Computed values

Compound, Case, Method, Shortest adsorbate-surface Al-Al bond length [Å], Minimum bond length from adsorbed-species chlorine to surface aluminum [Å], max. Al-Cl bond length (adsorbate) [Å]
AlCl3 adsorbed on Al-terminated γ-TiAl(110) precovered with 17.5 Al per nm², in-plane cell area 1.37 nm², rev-vdW-DF2, 2.54, 2.36, 2.32